## Co2GaZn (Fm-3m)
SOGGA results
lowest q = 0 optical phonon frequency ν_opt (minus sign if imaginary): 226.4 1/cm